r2SCAN+D3(BJ) run on Hf₂TaSe₄Te₂ in #12, 2D form, layer number N = 1 finished: mean distance to the nearest neighbour = 2.671 Å, height between the outermost atoms = 3.781 Å, lattice constant a = 3.732 Å, lattice constant b = 19.41 Å
HSE06 hybrid DFT run on Pb₃Zn₂S₂Te₃ in #8, (010) surface plane, 8.2 Å thick film finished: mean distance to the nearest neighbour = 2.570 Å, distance between the film's outermost nuclei = 7.469 Å, shortest distance between two atoms = 2.221 Å
r2SCAN meta-GGA run on NiAg₈ in #139, (110) surface plane, 18.0 Å thick film finished: mean distance to the nearest neighbour = 2.788 Å, distance between the film's outermost nuclei = 16.07 Å, shortest distance between two atoms = 2.764 Å
HSE06 hybrid DFT run on BaSnNb2O8 in C2/m, (110) surface, 10.0 Å film finished: mean distance to the nearest neighbour = 1.913 Å, distance between the film's outermost nuclei = 9.573 Å, shortest distance between two atoms = 1.762 Å
DFT (PBEsol) run on Na₂Fe₂OSe₂ in #139, (100) surface plane, 10.0 Å thick film finished: mean distance to the nearest neighbour = 2.321 Å, distance between the film's outermost nuclei = 8.282 Å, shortest distance between two atoms = 1.963 Å
DFT (PBEsol) run on LaIrAl, (010) film, about 8 Å thick (on the ordered crystal's own axes), with In for the outermost Al finished: mean distance to the nearest neighbour = 2.659 Å, height between the outermost atoms = 6.997 Å, distance from a replaced site to the nearest atom of the rest of the film = 2.720 Å
r2SCAN meta-GGA run on Nb2W6Mo3 in C2/m, (110) surface, 4.4 Å film finished: mean distance to the nearest neighbour = 2.542 Å, distance between the film's outermost nuclei = 3.627 Å, shortest distance between two atoms = 2.505 Å
r2SCAN meta-GGA run on Ti₂Rh₄Ni₂B in #139, (101) surface plane, 13.2 Å thick film finished: mean distance to the nearest neighbour = 2.118 Å, distance between the film's outermost nuclei = 11.12 Å, shortest distance between two atoms = 1.907 Å
r2SCAN meta-GGA run on CaRuSn in #129, (100) surface plane, 11.3 Å thick film finished: mean distance to the nearest neighbour = 2.737 Å, distance between the film's outermost nuclei = 9.142 Å, shortest distance between two atoms = 2.599 Å
r2SCAN meta-GGA run on Ti₂NbIn in #123, (110) surface plane, 9.4 Å thick film finished: mean distance to the nearest neighbour = 2.765 Å, distance between the film's outermost nuclei = 7.463 Å, shortest distance between two atoms = 2.684 Å
r2SCAN meta-GGA run on HfV₂B₆ in #191, (101̄0) surface plane, 13.7 Å thick film finished: mean distance to the nearest neighbour = 1.928 Å, distance between the film's outermost nuclei = 12.23 Å, shortest distance between two atoms = 1.696 Å
r2SCAN meta-GGA run on PdCuSn in #139, (001) surface plane, 20.3 Å thick film finished: mean distance to the nearest neighbour = 2.662 Å, distance between the film's outermost nuclei = 17.60 Å, shortest distance between two atoms = 2.620 Å
DFT (PBEsol) run on TaIr, film, in (101) orientation,, ~11 Å thick ({210} of the parent cubic lattice), outermost Ir replaced by Pd finished: mean distance to the nearest neighbour = 2.701 Å, height between the outermost atoms = 9.486 Å, distance from a replaced site to the nearest atom of the rest of the film = 2.715 Å
DFT (PBEsol) run on Fe2Pd3Ni in C2/m, (100) surface, 15.8 Å film finished: mean distance to the nearest neighbour = 2.548 Å, distance between the film's outermost nuclei = 14.38 Å, shortest distance between two atoms = 2.459 Å
r2SCAN meta-GGA run on ScPt2Si in Cmcm, (010) surface, 9.8 Å film finished: mean distance to the nearest neighbour = 2.503 Å, distance between the film's outermost nuclei = 8.380 Å, shortest distance between two atoms = 2.383 Å
HSE06 hybrid DFT run on CdZn₂O₃ in #119, (100) surface plane, 9.9 Å thick film finished: mean distance to the nearest neighbour = 1.973 Å, distance between the film's outermost nuclei = 8.468 Å, shortest distance between two atoms = 1.861 Å
DFT (PBEsol) run on Mg₃YSc₃, film, in (0001) orientation,, film thickness ~13 Å, plane indexed on the ordered lattice, In replacing the outermost Mg atoms finished: mean distance to the nearest neighbour = 3.048 Å, height between the outermost atoms = 10.78 Å, distance from a replaced site to the nearest atom of the rest of the film = 2.978 Å
r2SCAN meta-GGA run on Mg₂Rh₂Si in #127, (100) surface plane, 9.1 Å thick film finished: mean distance to the nearest neighbour = 2.433 Å, distance between the film's outermost nuclei = 7.904 Å, shortest distance between two atoms = 2.202 Å
DFT (PBEsol) run on La₆C₂N in #12, (010) surface plane, 5.5 Å thick film finished: mean distance to the nearest neighbour = 2.367 Å, distance between the film's outermost nuclei = 3.797 Å, shortest distance between two atoms = 2.282 Å
r2SCAN meta-GGA run on Ru₂IrCuAl₂ in #123, (110) surface plane, 8.4 Å thick film finished: mean distance to the nearest neighbour = 2.519 Å, distance between the film's outermost nuclei = 6.594 Å, shortest distance between two atoms = 2.462 Å
r2SCAN meta-GGA run on Au8Zn2Sn in C2/m, (100) surface, 21.2 Å film finished: mean distance to the nearest neighbour = 2.672 Å, distance between the film's outermost nuclei = 19.98 Å, shortest distance between two atoms = 2.507 Å
r2SCAN meta-GGA run on Si₂CSn in #42, (100) surface plane, 9.2 Å thick film finished: mean distance to the nearest neighbour = 1.943 Å, distance between the film's outermost nuclei = 8.010 Å, shortest distance between two atoms = 1.785 Å
DFT (PBEsol) run on GaAl₃P₃As, film, in (112̄0) orientation,, film thickness ~10 Å, plane indexed on the ordered lattice, Sb replacing the outermost As atoms finished: mean distance to the nearest neighbour = 2.356 Å, height between the outermost atoms = 9.011 Å, distance from a replaced site to the nearest atom of the rest of the film = 2.589 Å
HSE06 hybrid DFT run on BeCdSe₂ in #33, (100) surface plane, 10.1 Å thick film finished: mean distance to the nearest neighbour = 2.288 Å, distance between the film's outermost nuclei = 8.498 Å, shortest distance between two atoms = 2.103 Å
r2SCAN meta-GGA run on Ni₈N in #225, (111) surface plane, 8.2 Å thick film finished: mean distance to the nearest neighbour = 1.992 Å, distance between the film's outermost nuclei = 6.160 Å, shortest distance between two atoms = 1.832 Å
DFT (PBEsol) run on PuPt in #63, (001) surface plane, 12.7 Å thick film finished: mean distance to the nearest neighbour = 2.836 Å, distance between the film's outermost nuclei = 10.57 Å, shortest distance between two atoms = 2.805 Å
r2SCAN meta-GGA run on YbPtGe in Pnma, (001) surface, 14.9 Å film finished: mean distance to the nearest neighbour = 2.667 Å, distance between the film's outermost nuclei = 13.95 Å, shortest distance between two atoms = 2.459 Å
r2SCAN meta-GGA run on MgRuGa in #38, (100) surface plane, 14.7 Å thick film finished: mean distance to the nearest neighbour = 2.594 Å, distance between the film's outermost nuclei = 12.91 Å, shortest distance between two atoms = 2.502 Å
r2SCAN meta-GGA run on Ni₂Cu₇ in #162, (101̄0) surface plane, 15.0 Å thick film finished: mean distance to the nearest neighbour = 2.455 Å, distance between the film's outermost nuclei = 13.67 Å, shortest distance between two atoms = 2.356 Å
r2SCAN meta-GGA run on Pb₃SnSe₄ in #12, (010) surface plane, 8.6 Å thick film finished: mean distance to the nearest neighbour = 2.818 Å, distance between the film's outermost nuclei = 6.597 Å, shortest distance between two atoms = 2.741 Å
DFT (PBEsol) run on LaAg₂Zn₂, film, in (100) orientation,, film thickness ~8 Å, plane indexed on the ordered lattice, Cu replacing the outermost Ag atoms finished: mean distance to the nearest neighbour = 2.620 Å, height between the outermost atoms = 6.379 Å, distance from a replaced site to the nearest atom of the rest of the film = 2.435 Å
r2SCAN meta-GGA run on Zr₂Ta₃C₅ in #139, (110) surface plane, 9.1 Å thick film finished: mean distance to the nearest neighbour = 2.173 Å, distance between the film's outermost nuclei = 7.043 Å, shortest distance between two atoms = 2.027 Å